CdSeSn (P3m1, no. 156) / DFT (LDA) / lowest optical phonon at the zone centre (negative if imaginary): 76.25 cm⁻¹
MgAuZn2 (I4/mmm) / DFT-r2SCAN / lowest optical phonon at the zone centre (negative if imaginary): 106.4 cm⁻¹ / resistivity from phonons at 300 K (in the basal plane): 5.796 μΩ cm / resistivity from phonons at 300 K (along c): 11.46 μΩ cm / electron-phonon coupling constant λ: 0.275 / electrons' mean free path at 300 K: 20.09 nm